DFT results

the reaction Ti(C2H5)I3* + H* → TiI3* + C2H6* on Al-terminated Al3Ti(110) | optB88-vdW//rev-vdW-DF2 (remark: the same calculation in rev-vdW-DF2 missed its lab check) | reaction barrier referenced to the separately adsorbed reactants 0.93 eV
reaction of adsorbed cyclo[C(CHC)CH(O)CCHCHCH] with adsorbed O to adsorbed cyclo[C(CHC)CCHCHCCH(O)] and OH on Ru(10$\bar{1}$5) | rev-vdW-DF2 (remark: this method missed its lab check) | reaction barrier referenced to the separately adsorbed reactants 1.75 eV
reaction Ti(NH)I$_4$* + H* → Ti(NH)I$_3$* + HI* on the N/Ti-terminated TiN(100) surface | RPBE//rev-vdW-DF2 (remark: the barrier may be too low, as DFT didn't follow the whole path) | reaction barrier referenced to the separately adsorbed reactants 1.22 eV
reaction Ti(N(CH3)2)2Cl2* + Al* → Ti(N(CH3)2)2Cl* + AlCl* on Al-terminated γ-TiAl(110) | rev-vdW-DF2 (remark: this method missed its lab check) | reaction barrier referenced to the separately adsorbed reactants 0.42 eV
the reaction Me-amd* + CH3OH* → HMe-amd* + CH3O* on Ni(111), HMe-amd: N,N'-dimethylacetamidine, Me-amd: N,N'-dimethylacetamidinate | r2SCAN+rVV10//rev-vdW-DF2 (remark: the same calculation in rev-vdW-DF2 missed its lab check) | reaction barrier referenced to the separately adsorbed reactants 0.36 eV
IrCl(CO)$_3$* + B* -> Ir(CO)$_3$* + BCl* on Ir (111) | RPBE//rev-vdW-DF2 | reaction barrier referenced to the separately adsorbed reactants 0.55 eV
reaction TiBr4* + Si* → TiBr3* + SiBr* on Si-terminated C54-TiSi2(111) | r2SCAN+rVV10//rev-vdW-DF2 (remark: the same calculation in rev-vdW-DF2 missed its lab check; the surface itself rearranges; the barrier may be too low, as DFT didn't follow the whole path) | reaction barrier referenced to the separately adsorbed reactants 0.43 eV
CCCHCHCHCHCHO* + O* -> CCCHCHCHCHCO* + OH* on Cu (111) | optB88-vdW//rev-vdW-DF2 (remark: the same calculation in rev-vdW-DF2 missed its lab check) | reaction barrier referenced to the separately adsorbed reactants 1.25 eV
reaction ScCp2* + AlH3Cl* → ScHCp2* + AlH2Cl* on Al/Sc-terminated Al3Sc(111) | r2SCAN+rVV10//rev-vdW-DF2 (remark: the same calculation in rev-vdW-DF2 missed its lab check; only an estimate, as no saddle converged) | reaction barrier referenced to the separately adsorbed reactants 0.03 eV
the reaction W(Cp)* + O* → W(cyclo[CCHCHCHCH])* + OH* on W(110) | RPBE//rev-vdW-DF2 | reaction barrier referenced to the separately adsorbed reactants 1.76 eV
Langmuir–Hinshelwood step MoO$_2$Cl$_2$* + H* → MoO$_2$Cl* + HCl* on the (321) surface of Mo precovered with 10.8 H per nm², 1.11 nm² cell | r2SCAN+rVV10//rev-vdW-DF2 (remark: the same calculation in rev-vdW-DF2 missed its lab check on clean surfaces' barriers; a pose with a barely broken bond is lower; an adsorbed state may be short-lived; it may split as it lands; the layer rearranges into a higher form than its reference, and a lower one may exist; only an estimate, as no saddle converged) | reaction barrier referenced to the separately adsorbed reactants 2.11 eV
reaction between adsorbed IrCl₃ and one hydrogen adatom yielding surface-bound IrCl₂ and HCl on the Si-terminated (011) face of IrSi (axes chosen so that b < a < c) | rev-vdW-DF2 (remark: this method missed its lab check; a bond is so stretched that an adsorbate may be little more than its pieces; a lower path, on which other bonds change too, may exist) | reaction barrier referenced to the separately adsorbed reactants 1.06 eV
conversion of adsorbed CH₂C(O)CHCHCHC and adsorbed oxygen into adsorbed CH₂C(O)CCHCHC and adsorbed OH on Rh(211) | RPBE//rev-vdW-DF2 | reaction barrier referenced to the separately adsorbed reactants 1.38 eV
hydrogenation of iPr-amd by CH$_3$OH to HiPr-amd and CH$_3$O on cobalt (0001) (all species adsorbed), HiPr-amd: N,N'-diisopropylacetamidine, iPr-amd: N,N'-diisopropylacetamidinate | RPBE//rev-vdW-DF2 | reaction barrier referenced to the separately adsorbed reactants 0.82 eV
the reaction MoBr* + H* → Mo* + HBr* on Si-terminated Mo5Si3(110) | r2SCAN+rVV10//rev-vdW-DF2 (remark: the same calculation in rev-vdW-DF2 missed its lab check; the saddle is mainly another motion than the bond's breaking) | reaction barrier referenced to the separately adsorbed reactants 2.78 eV
adsorbed Nb(CH$_3$)$_3$Cl$_2$ + adsorbed Si → adsorbed Nb(CH$_3$)$_3$Cl + adsorbed SiCl on Si-terminated NbSi$_2$(10$\bar{1}$2) | optB88-vdW//rev-vdW-DF2 (remark: the same calculation in rev-vdW-DF2 missed its lab check; the saddle has no imaginary mode on a rigid slab) | reaction barrier referenced to the separately adsorbed reactants 0.64 eV